{"formula": "zinc-blende InAs", "case": "B_As center, q = -2, n_def = 1 × 10²⁰ cm⁻³, no scattering by free carriers", "xc": "HSE06 (partly with r2SCAN force constants) + T-matrix and Boltzmann transport", "remark": "the same calculation in r2SCAN missed its lab check on dopants that give free carriers; the defect's scattering is probably a little low", "average defect scattering rate of 0.5 THz phonons from the force-constant difference alone [ns⁻¹]": 0.019, "average defect scattering rate of 1 THz phonons from the force-constant difference alone [ns⁻¹]": 0.59, "average defect scattering rate of 1.5 THz phonons from the force-constant difference alone [ns⁻¹]": 13, "average defect scattering rate of 2 THz phonons from the force-constant difference alone [ns⁻¹]": 55}
{"formula": "otherwise H-covered Si(001)-2×1", "case": "reaction P(SiH3)3(g) → P(SiH3)2* + SiH3* (dissociative adsorption) at the two atoms of one dimer (bare Si and bare Si), 2.36 nm² cell", "xc": "transition-state theory on HSE06-D3(BJ)//r2SCAN+rVV10", "remark": "r2SCAN+rVV10 missed its lab check on barriers", "log10 of the surface reaction rate constant in s⁻¹, starting from the adsorbed state, at 400 °C": 10.5, "log10 of the surface reaction rate constant in s⁻¹, starting from the adsorbed state, at 600 °C": 11.0, "log10 of the surface reaction rate constant in s⁻¹, starting from the adsorbed state, at 800 °C": 11.4, "log10 of the surface reaction rate constant in s⁻¹, starting from the adsorbed state, at 1000 °C": 11.6}
{"formula": "P21/c ZrO₂ with 6.25% of the cations replaced by Sc, charge-balanced by O vacancies at 1.56% site concentration", "case": "coherent with the (001) plane of the polar phase at +2% biaxial strain, in its own most stable orientation, one SQS supercell (Zr₃₀Sc₂O₆₃)", "xc": "DFT-LDA", "remark": "not checked against measurements", "ΔE relative to the polar Pca2_1 film [meV per formula unit]": -71.8}
{"formula": "C substituting for one Al atom in the top layer of Al/Co-terminated CoAl(110)", "case": "C shifts off the site during geometry optimization", "xc": "RPBE on rescaled rev-vdW-DF2 geometries", "remark": "the same calculation in rev-vdW-DF2 missed its lab check on pure metals; a host atom moved far off its site", "substitution energy of C for Al (C referenced to gas-phase CH₄ minus 2 H₂, Al to solid Al) [eV]": 4.21, "E_seg (vs. equivalent site 4.1 Å deep, negative when this site is preferred) [eV]": -0.95}